Calculated properties

PBEsol ΔSCF on r2SCAN+rVV10 geometries predicts that a surface W atom (bonded to 10 W, and to F of the adsorbate; 0.1 Å above the adsorbate-free surface's top heavy atom; one of 2 alike) beside adsorbed atomic F on adsorbate-free W(110) (coverage 0.88 per nm²) (remark: its lab check passed, but had no case like this) has a W 4f7/2 core-electron binding energy (CEBE) from E_F on a scale anchored to one measured line of 31.43 eV and a W 4f7/2 CLS relative to the substrate component of 0.04 eV.